DFT results

When LaTiF7 (P21/c) is calculated with r2SCAN meta-GGA, the m_e*[010] is 14 mₑ and the effective mass of electrons at an angle of 2° to the crystallographic c axis is 41 mₑ.
We ran r2SCAN meta-GGA on ordered Ba₀.₂Sr₀.₈TiO₃ (P4/mmm) and found that its ab-plane effective electron mass is 0.68 mₑ and its m_e* along c is 0.80 mₑ.
We ran r2SCAN+rVV10 on C₃H₆CdO₆ (C2/c) and found that its m_e*[010] is 1.5 mₑ, its electron effective mass m* along a direction tilted 9° from the reciprocal axis a* is 2.6 mₑ and its effective mass of electrons at an angle of 9° to the crystallographic c axis is 3.5 mₑ.
We ran r2SCAN+rVV10 on MnSmCsSe₃ (Cmcm) and found that its m_e* along c is 1.6 mₑ, its electron mass parallel to the a-axis is 1.7 mₑ and its m_e*[010] is 17 mₑ.
We ran r2SCAN+rVV10 on WSeS (P-6m2) and found that its ab-plane effective electron mass is 0.29 mₑ.
We ran r2SCAN+rVV10 on SrMgSe2 (R-3m) and found that its ab-plane effective electron mass is 0.42 mₑ and its m_e* along c is 0.41 mₑ.
We ran r2SCAN+U on FeGd₂SbO₇ (Imma) and found that its m_e* along c is 3.1 mₑ, its m_e*[010] is 3.9 mₑ and its electron mass parallel to the a-axis is 4.1 mₑ.
When Pm5Re2O12 (C2/m) is calculated with r2SCAN meta-GGA, the m_e*[010] is 4.4 mₑ and the electron mass parallel to the a-axis is 7.9 mₑ.
We ran r2SCAN meta-GGA on ordered Zr₀.₅Ti₀.₅NiSn (Pm) and found that its m_e*[010] is 0.71 mₑ, its electron mass 7° off the a-axis is 0.73 mₑ and its effective electron mass at 7° to the ab-plane normal is 0.75 mₑ.
We ran r2SCAN meta-GGA on DyTmCu2O4 (P-3m1) and found that its ab-plane effective electron mass is 0.88 mₑ and its m_e* along c is 0.61 mₑ.
We ran r2SCAN meta-GGA on AgBS₂ (P2₁) and found that its electron effective mass along a direction 25° from [101̄] is 1.3 mₑ, its m_e*[010] is 1.9 mₑ and its electron effective mass along a direction 6° from [101] is 2.7 mₑ.
When MnSr₄N₄ (P1̄) is calculated with r2SCAN meta-GGA, the electron effective mass m* along a direction tilted 20° from the reciprocal axis a* is 0.87 mₑ, the m_e* at 19° from b is 2.2 mₑ and the effective electron mass at 5° to the ab-plane normal is 4.5 mₑ.
We ran r2SCAN+rVV10 on ZnCaAsBr (R3̄m) and found that its ab-plane effective electron mass is 0.11 mₑ.
We ran r2SCAN+U on Ni₆Na₅O₁₂ (P1) and found that its electron effective mass along a direction 11° from [111̄] is 1.9 mₑ, its electron effective mass along a direction 17° from [101] is 3.2 mₑ and its electron effective mass along a direction 13° from [11̄1̄] is 7.0 mₑ.
We ran r2SCAN+rVV10 on K9BiP4S16 (P21212) and found that its electron mass parallel to the a-axis is 7.2 mₑ and its m_e*[010] is 23 mₑ.
When Fr3Ca2I2Br5 (I4/mmm) is calculated with r2SCAN+rVV10, the ab-plane effective electron mass is 0.31 mₑ and the m_e* along c is 0.33 mₑ.